Simulation summary

nickel monosilicide (Pnma), C-H complex (off-center substitutional C at the Ni site, interstitial H), MnP structure type, 96 lattice sites, pair separation 2.28 Å, no common host nearest neighbours, C with 4 Si and 1 Ni nearest neighbours, H with 2 Ni and 1 Si / DFT (r2SCAN) / minimum H-Ni distance: 1.60 Å